Simulation summary

aqueous-phase silicon–nitrogen bond scission by two HF in silicon nitride modeled as the Si(NHSiH3)3-NH2 cluster, 3 further explicit waters, etchant at 1 mol/L, its parts already together, associative path by ωB97M-V/SMD//B3LYP-D4 (remark: this method missed its lab check) → Gibbs free energy of the reactant complex relative to the separated reactants at 25 °C -11.7 kJ mol⁻¹, ΔG_TS1 relative to the sum of the isolated reactants (Si–F bond making, T = 25 °C) 14.1 kJ mol⁻¹, Gibbs energy of the addition intermediate at 25 °C measured from the isolated reactants -36.5 kJ mol⁻¹, Gibbs free energy change ΔG on going from the separated reactants to the second TS (Si–N scission) at 25 °C -20.6 kJ mol⁻¹, product-complex free energy at 25 °C, referenced to the free reactants -94.4 kJ mol⁻¹
the aqueous cleavage of the Si-Si bond of Si(OSiH3)(SiH3)2-SiH3 (a cluster model of silicon under its native oxide) by HF, 3 further explicit waters, etchant at 1 mol/L, associative path by PBE0-D3(BJ)/SMD//B3LYP-D4 (remark: this method missed its lab check) → Gibbs free energy of the reactant complex relative to the separated reactants at 25 °C 27.6 kJ mol⁻¹, Gibbs activation energy ΔG‡ of TS1 measured from the separate reactants (2 H transfers with formation of the Si-F bond, 25 °C) 74.0 kJ mol⁻¹, Gibbs energy of the addition intermediate at 25 °C measured from the isolated reactants 63.1 kJ mol⁻¹, TS2 free energy relative to the sum of the isolated reactants (Si-Si breaking, transfer of 2 H, T = 25 °C) 102.9 kJ mol⁻¹, product-complex free energy at 25 °C, referenced to the free reactants -41.3 kJ mol⁻¹
OH⁻-mediated Si–O bond scission in the SiO2 model cluster Si(OH)2F-OSiH3 in water, no further explicit waters, etchant at 1 mol/L, associative path by ωB97M-V/C-PCM//B3LYP-D4 (remark: this method missed its lab check; with so few waters the separated reactants lie too high, so the etchant seems too reactive) → Gibbs free energy of the reactant complex relative to the separated reactants at 25 °C -87.6 kJ mol⁻¹, Gibbs free energy of the first transition state (Si-O bond formation and H transfer) relative to the separated reactants at 25 °C -38.6 kJ mol⁻¹, Gibbs energy of the addition intermediate at 25 °C measured from the isolated reactants -107.5 kJ mol⁻¹, Gibbs free energy change ΔG on going from the separated reactants to the second TS (Si–O scission) at 25 °C -65.5 kJ mol⁻¹, product-complex free energy at 25 °C, referenced to the free reactants -82.7 kJ mol⁻¹
Si–Ge bond cleavage in SiH2(OH)-Ge(GeH3)3 (a cluster model of SiGe) by F⁻ in aqueous solution, 3 further explicit waters, etchant at 1 mol/L, associative path by PBE0-D3(BJ)/SMD//B3LYP-D4 (remark: this method missed its lab check) → Gibbs free energy of the reactant complex relative to the separated reactants at 25 °C 19.7 kJ mol⁻¹, ΔG_TS1 relative to the sum of the isolated reactants (Si–F bond making, T = 25 °C) 52.6 kJ mol⁻¹, free-energy difference at 25 °C (first intermediate, an adduct, minus separated reactants) 26.8 kJ mol⁻¹, Gibbs free energy change ΔG on going from the separated reactants to the second TS (Si–Ge scission) at 25 °C 26.4 kJ mol⁻¹, G(INT2) − G(separated reactants) at 25 °C (bond broken, new group on the center) 11.4 kJ mol⁻¹, TS3 free energy referenced to the free reactants (H transfer, 25 °C) 25.5 kJ mol⁻¹
OH⁻-mediated In–Sb bond scission in the InSb model cluster InCl2(H2O)-SbH2 in water, 3 further explicit waters, etchant at 1 mol/L, hydrolysis by PBE0-D3(BJ)/SMD//B3LYP-D4 (remark: this method missed its lab check; includes the metal's uptake of water; the metal may hold too few waters) → Gibbs free energy of the reactant complex relative to the separated reactants at 25 °C -36.7 kJ mol⁻¹, Gibbs energy of the intermediate relative to the separated reactants (with the bond broken and no new group other than water on the metal, 25 °C) 76.1 kJ/mol, relative Gibbs energy of TS2 (hydrogen transfer, 25 °C, separated reactants as zero) 91.1 kJ mol⁻¹, product-complex free energy at 25 °C, referenced to the free reactants 36.0 kJ mol⁻¹
the aqueous cleavage of the Sn-O bond of Sn(OH)3-OSn(OH)3 (a cluster model of SnO2) by HF2⁻ with NH4⁺, 3 further explicit waters, etchant at 1 mol/L, its parts already together, a path on which the metal first binds the new group by LC-ωPBE-D3(BJ)/SMD//B3LYP-D4 (remark: this method missed its lab check; includes the metal's uptake of water; the metal may hold too few waters; forms with a further bridge, which can be much lower, were left out) → Gibbs free energy of the reactant complex relative to the separated reactants at 25 °C -54.1 kJ mol⁻¹, Gibbs free energy of the first transition state (Sn-F bond formation and H transfer) relative to the separated reactants at 25 °C -32.1 kJ mol⁻¹, G_rel of the 1st intermediate (intact bond, new metal-bound group other than H2O, T = 25 °C, referenced to separated reactants) -97.5 kJ mol⁻¹, free energy of the second transition state (Sn-F bond formation with 2 hydrogen transfers) with respect to the isolated reactants at 25 °C -50.2 kJ mol⁻¹, relative free energy of the bond-intact second intermediate bearing a new non-aqua ligand on the metal (25 °C, sum of isolated reactants set to zero) -120.4 kJ mol⁻¹, Gibbs free energy change from the isolated reactants to transition state 3 (tin–oxygen bond scission) at 25 °C -66.0 kJ mol⁻¹
rupture of the Si–O bond of Si(NHSiH3)2(OH)-OSiH3 (a model cluster for silicon oxynitride) by a water molecule with the aid of H3PO4 in aqueous solution, 3 further explicit waters, etchant at 1 mol/L, associative path by r2SCAN-D4/SMD//B3LYP-D4 (remark: this method missed its lab check) → Gibbs free energy of the reactant complex relative to the separated reactants at 25 °C 34.3 kJ mol⁻¹, ΔG_TS1 relative to the sum of the isolated reactants (Si–O bond making, T = 25 °C) 62.9 kJ mol⁻¹, free-energy difference at 25 °C (first intermediate, an adduct, minus separated reactants) 28.2 kJ mol⁻¹, free energy of intermediate 2 (an adduct) with respect to the isolated reactants at 25 °C 25.7 kJ mol⁻¹, Gibbs free energy of the third intermediate (adduct) relative to the separated reactants at 25 °C 47.5 kJ mol⁻¹, free energy of the Si–O bond-breaking transition state TS4 relative to the isolated reactants at 25 °C 60.7 kJ mol⁻¹
Ge-H cleavage reaction between the HF2⁻ anion and SiGe in aqueous media (cluster model: GeH(SiH3)(OH)-H), 3 further explicit waters, etchant at 1 mol/L, associative path by ωB97M-V/C-PCM//B3LYP-D4 (remark: this method missed its lab check) → Gibbs free energy of the reactant complex relative to the separated reactants at 25 °C 23.4 kJ mol⁻¹, Gibbs activation energy ΔG‡ of TS1 measured from the separate reactants (2 H transfers with formation of the Ge-F bond, 25 °C) 46.9 kJ mol⁻¹, Gibbs energy of the addition intermediate at 25 °C measured from the isolated reactants 34.0 kJ mol⁻¹, ΔG‡ of TS2 (Ge–H scission with H transfer, 25 °C) measured from the separated reactants 118.5 kJ mol⁻¹, product-complex free energy at 25 °C, referenced to the free reactants -12.0 kJ mol⁻¹